DFT results

[PET-MAD-S 1.6 (machine-learned potential)] Hf6TiN7 in R-3, neutral Hf vacancy, 28-atom cell, from the pure elements: defect formation energy = 1.7 eV
[LDA] Hf2Mg3 in R-3m, (11-20)-oriented surface, 6.3 Å thick: DOS near E_F (about ±0.2 eV) = 0.747 states/eV per atom